Task: estimate the LDA+U result for IrDySi3 in I4mm, #107.
Answer: net moment 1.00 μB/atom

Q: What does PET-OMAD-S+D3(BJ) (machine-learned potential) give for Al2LiNaSe4 in I-4, #82 (remark: doubtful: it relaxed to a cell whose proportions differ from the given one's by over 8%)?
A: The energy of formation is -0.97 eV/atom.